DFT results

(11-20)-oriented Cd3S2Te surface (P3m1), t_film = 6.4 Å by PET-OMat-S (machine-learned potential) => surface energy σ 0.26 J/m2
Ga3Sc4Ge (Pmm2), gallium-site tin (site 1 of 3), substituted fraction x = 1/12 by HSEsol => D(E) averaged from about 0.4 eV below to about 0.4 eV above E_F 0.542 states/eV per atom
HfS2Br2 (C2/m), 2D form, 1 ML by LDA => computed bandgap 1.66 eV
CuSnBaSe3, (001)-cut slab, approximately 9 Å thick, indexed in the unit cell of the ordered structure by LDA => D(E) averaged from about 0.2 eV below to about 0.2 eV above E_F 0.577 states/eV per atom
ordered Hf0.75Zr0.25S2 (R-3m), 2D form, 1 ML by HSE06+D3 => VBM depth below vacuum 7.03 eV
Cu2CdGeTe4 (I-42m), Rh substituting for Cd, 1 in 4 by vdW-DF3-opt2 => energy of substitution 1.01 eV
FeV11 (Immm) by r2SCAN => computed bandgap 0.00 eV
(11-20)-oriented PdBaP surface (P-6m2), t_film = 10.4 Å by r2SCAN+SOC (remark: doubtful: it includes the strain energy of another functional's geometry) => surface energy σ 0.88 J/m2
Pd4Ni, (001) film, about 9 Å thick ({100} on the underlying cubic axes), with Au for the outermost Pd by r2SCAN => net magnetization 0.30 Bohr magnetons per atom
(001)-oriented PdCoY4 surface (C2/c), t_film = 7.6 Å by r2SCAN+rVV10 => surface energy σ 1.16 J/m2
(100)-oriented Al5Ti2 surface (C2/m), t_film = 11.3 Å by LDA (remark: doubtful: it includes the strain energy of another functional's geometry) => surface energy σ 2.01 J/m2
Co3Rh3WTi (P-4m2), neutral cobalt monovacancy (next to 4 Co, 4 Rh and 4 W), 32-atom supercell, elemental reference states by TM (remark: doubtful: it includes the strain energy of another functional's geometry) => energy of formation 2.70 eV